When SrCaAu2 [Amm2] is calculated with r²SCAN, the EFG tensor eigenvalue Vzz for Sr is -0.76 ×10²¹ V/m², the Sr quadrupolar asymmetry parameter ηQ is 0.55, the magnitude of e²qQ/h at the Sr site is 5.61 MHz, the position of the highest-frequency peak in the strontium NQR spectrum is 0.912 MHz, the EFG tensor eigenvalue Vzz for Ca is 0.68 ×10²¹ V/m² and the Ca quadrupolar asymmetry parameter ηQ is 0.64. When SrFeAlO4 [I-4] is calculated with r²SCAN+U, the ratio of bulk to shear moduli (K/G) is 2.32, the speed of sound (longitudinal) is 4.89 km s⁻¹, the shear wave velocity is 2.56 km s⁻¹, the Debye velocity is 2.86 km s⁻¹, the characteristic Debye temperature Θ is 346 K and the minimum lattice contribution to the thermal conductivity is 0.92 W/m·K. We ran r²SCAN+rVV10 on Cs2MnAuS4 [Amm2] and found that its energy separation to the next valence band of the same spin is 0.00 eV. We ran r²SCAN+rVV10 on triclinic C9H14F6N3P [P-1] and found that its 2p orbital population per N atom (occupied states) is 3.2, its band center ε_2p − E_VBM of occupied N states is -4.31 eV, its 2p orbital population per F atom (occupied states) is 5.6 and its band center ε_2p − E_VBM of occupied F states is -4.48 eV. When KP2Po [P21/m] is calculated with r²SCAN+rVV10, the computed min. direct gap (incl. SOC) is 0.96 eV. When monoclinic Bi4Ag2Sr3 [C2/m] is calculated with r²SCAN+rVV10, the 4d orbital population per Ag atom (occupied states) is 9.9, the occupied Ag 4d band center relative to the Fermi level is -5.20 eV, the 6s orbital population per Bi atom (occupied states) is 1.9, the occupied Bi 6s band center relative to the Fermi level is -11.13 eV, the 6p orbital population per Bi atom (occupied states) is 4.2 and the occupied Bi 6p band center relative to the Fermi level is -2.51 eV. We ran r²SCAN on monoclinic RhNi3 [C2/m] and found that its Ni-3d N(EF) per eV per Ni atom is 1.01 and its Rh-4d N(EF) per eV per Rh atom is 0.74. We ran r²SCAN on CaNi6In6 [Immm] and found that its plasma energy ħω_p is 3.72 eV, its square root of the mean-square Fermi velocity is 3.73 ×10⁵ m/s, its ρλ is 15.7 ×10⁻¹⁶ Ω m², its minimum plasma frequency is 2.62 eV, its plasma frequency along the direction where it is highest is 5.13 eV and its ρ0λ along the best axis is 9.31 ×10⁻¹⁶ Ω m². We ran r²SCAN on trigonal NpSc2Ba3O9 [P-3m1] and found that its m*_DOS (electrons) is 20 m_e, its CB effective density of states at 300 K is 2.3e+21 per cm³, its splitting between the lowest CB and the next like-spin CB is 0.00 eV, its energy separation to the opposite-spin conduction band minimum is 0.08 eV, its density-of-states mass md* for holes is 22 m_e and its Nv at 300 K is 2.6e+21 per cm³. When Sc2RhB6 [Pbam] is calculated with r²SCAN, the 3d orbital population per Sc atom (occupied states) is 1.8, the occupied Sc 3d band center relative to the Fermi level is -3.48 eV, the 4d orbital population per Rh atom (occupied states) is 7.9, the occupied Rh 4d band center relative to the Fermi level is -4.41 eV, the 2p orbital population per B atom (occupied states) is 2.6 and the occupied B 2p band center relative to the Fermi level is -4.95 eV. When monoclinic Pt6Ni2Ge [C2/m] is calculated with r²SCAN, the net spin moment is 0.3 μ_B/atom. When tetragonal RhCoY2B2N2 [P-4m2] is calculated with r²SCAN, the inverse volume compressibility is 205 GPa. We ran r²SCAN+rVV10 on monoclinic YTb2Na3Te6 [C2/m] and found that its average volume per atom is 31 Å³ per atom. When trigonal Ga3PtSc2 [P3m1] is calculated with r²SCAN, the minimum platinum–gallium bond distance d_min is 2.52 Å, the first-neighbor distance r(Ga–Ga) is 2.58 Å, the minimum scandium–platinum bond distance d_min is 2.77 Å and the minimum scandium–gallium bond distance d_min is 2.85 Å. When monoclinic ordered Cs0.5K0.5MnCl3 [C2/c] is calculated with r²SCAN+U+rVV10, the 3p orbital population per Cl atom (occupied states) is 5.7 and the band center ε_3p − E_VBM of occupied Cl states is -1.57 eV. We ran r²SCAN on hexagonal Al3NiCa2 [P6_3/mmc] and found that its mean Ca Bader volume is 14.0 Å^3, its mean Ni Bader volume is 24.4 Å^3 and its mean Al Bader volume is 21.3 Å^3.